the reaction Ti(NH)I* → Ti(HI)N* on N/Ti-terminated TiN(100) by harmonic transition-state theory on r2SCAN+rVV10//rev-vdW-DF2 (remark: the same calculation in rev-vdW-DF2 missed its lab check on barriers) -> log10 of the forward rate constant in s⁻¹ (200 °C) -21.4, log10 of the forward rate constant in s⁻¹ (300 °C) -15.3, log10 of the forward rate constant in s⁻¹ (400 °C) -11.0, log10 of the backward rate constant in s⁻¹ (300 °C) 10.4
the reaction BOC(CH3)(CHC(CH3)(O))* → acac* + B* on Rh(111), acac: acetylacetonate by harmonic transition-state theory on r2SCAN+rVV10//rev-vdW-DF2 (remark: the same calculation in rev-vdW-DF2 missed its lab check on barriers; a much lower path may exist; the slab's lower magnetic state isn't used) -> log10 of the forward rate constant in s⁻¹ (200 °C) -3.5, log10 of the forward rate constant in s⁻¹ (300 °C) -0.7, log10 of the forward rate constant in s⁻¹ (400 °C) 1.3, log10 of the backward rate constant in s⁻¹ (300 °C, per site at unit coverages) 7.3
surface reaction Al(CH2CHCH2)(CH3)2_ads → Al(CH3)2_ads + CH2CHCH2_ads at the Al/Ni-terminated (110) surface of NiAl by harmonic transition-state theory on r2SCAN+rVV10//rev-vdW-DF2 (remark: the same calculation in rev-vdW-DF2 missed its lab check on barriers; the saddle has no imaginary mode on a rigid slab) -> log10 of the forward rate constant in s⁻¹ (200 °C) 8.2, log10 of the forward rate constant in s⁻¹ (300 °C) 9.1, log10 of the forward rate constant in s⁻¹ (400 °C) 9.7, log10 of the backward rate constant in s⁻¹ (300 °C, per site at unit coverages) 6.7, log10 of the reaction probability per collision from the gas (300 °C) 0.0
reaction Ru(chd)(CO)2* → Ru(CO)2* + chd* on Ru(10-11), chd: 1,3-cyclohexadiene by harmonic transition-state theory on RPBE//rev-vdW-DF2 (remark: only an estimate, as no saddle converged) -> log10 of the forward rate constant in s⁻¹ (200 °C) 4.5, log10 of the forward rate constant in s⁻¹ (300 °C) 6.2, log10 of the forward rate constant in s⁻¹ (400 °C) 7.3, log10 of the backward rate constant in s⁻¹ (300 °C, per site at unit coverages) 5.9